La4NiFe3O12 (space group P-1) by r²SCAN+U -> d(log moment)/d(log volume) 0.14, hydrostatic bulk modulus 165 GPa
PtAgAu3 (space group C2/c) by r²SCAN -> Pt–Au nearest-neighbor distance 2.83 Å, Ag–Au nearest-neighbor distance 2.84 Å
Ba2PdNbO6 (space group Fm-3m) by r²SCAN -> magnetization M 0.00 Bohr magnetons per atom
CrP2S6 (space group R3) by r²SCAN+rVV10 -> Js 0.12 T, degree of spin polarisation at the Fermi energy 100 %